First-principles data

With r²SCAN, we obtain for KIrS$_{2}$ in No. 166 (temperature: 300) a lattice thermal conductivity in its best direction at 300 K by the Boltzmann equation in r2SCAN of 19.05 W/(m K), a mean lattice thermal conductivity with one isotope of each element at 300 K by the Boltzmann equation in r2SCAN of 14.14 W/(m K), a share of the heat-carrying phonons' scattering that is by four-phonon collisions at 300 K by the Boltzmann equation in r2SCAN of 18 % and a free path beyond which half of the heat is carried at 300 K by the Boltzmann equation in r2SCAN of 62.5 nm. With r2SCAN+rVV10, we obtain for CsCaLuF$_{6}$ in No. 216 a net moment of 0.00 μB per atom.